Simulation summary

Task: estimate the r2SCAN+rVV10 result for Si(NH2)N in #29.
Answer: volumetric mass density 2.19 g/cc and cohesive energy Ec 4.62 eV/atom

Task: estimate the r2SCAN result for LaYAl2O6 in P21/c.
Answer: volumetric mass density 5.93 g/cc, energy above the convex hull of competing phases 14 meV per atom and cohesive energy Ec 6.84 eV/atom

Task: estimate the r2SCAN+rVV10 result for Cs3Ir2Br9 in #164.
Answer: volumetric mass density 5.74 g/cc, energy above the convex hull of competing phases 86 meV per atom and cohesive energy Ec 3.26 eV/atom

Task: estimate the r2SCAN result for YB3O6 in Ibam.
Answer: volumetric mass density 3.69 g/cc, energy above the convex hull of competing phases 0 meV per atom and cohesive energy Ec 6.94 eV/atom